First-principles data

2H-AlN, titanium dopant on an aluminum site next to a hafnium dopant on an aluminum site (Ti_Al–Hf_Al), charge -1, spin 3/2, about C1 symmetry, nucleus: Al with 4 N at 1.85 to 1.92 Å, 2.93 Å from the atom with the most spin
functional: DD-PBE0 on HSE06 geometries
remark: the ground state is unsure
²⁷Al C_Q: -4.36 MHz
N↑ − N↓ in the atom's Voronoi cell: 0.115 electrons

alpha-Al2O3 in R-3c, Ca on Al's site next to a vacancy of O, charge +2, spin 1/2, about C1 symmetry, nucleus: Al with 6 O at 1.85 to 1.95 Å, 1.94 Å from the atom with the most spin
functional: r2SCAN on HSE06 geometries
²⁷Al C_Q: 4.42 MHz
N↑ − N↓ in the atom's Voronoi cell: -0.006 electrons